| crystal | space group | case | method | remark | impurity solution energy relative to its pure element [eV] |
|---|---|---|---|---|---|
| ZrSn2 | Fddd | dilute Mo solute | r²SCAN | it replaces Zr; with a chemical potential of -1.31 eV for the replaced atom | 0.96 |
| Heusler Co2MnSi | Fm-3m | dilute Ga solute | r²SCAN | it replaces Si; with a chemical potential of -1.51 eV for the replaced atom | -0.56 |
| cubic NiCu<sub>3</sub> | Pm-3m | Sn at infinite dilution | r²SCAN | it replaces Cu; with a chemical potential of 0.0 eV for the replaced atom | -0.33 |
| Sr3Al2Ge2 | Immm | dilute Ag solute | r²SCAN | it replaces Al; with a chemical potential of -0.41 eV for the replaced atom | -0.09 |